We ran HISS on an O vacancy whose neighbors include 2 N in place of 2 O, near the interface of a-SiO2 on a-InGaZnO4 (within non-crystalline InGaZnO4, 6.4 Å from interface no. 1) (remark: one site in one model; a nearby site is lower; a lower state of another sort isn't counted; a lower structure may be missing; the defect moves or rebonds away from this site; an unsure charge correction; not checked against measurements) and found that its passivation energy relative to N2 and O2 molecular reservoirs (negative = exothermic), E_F at midgap of amorphous InGaZnO4 is 3.41 eV.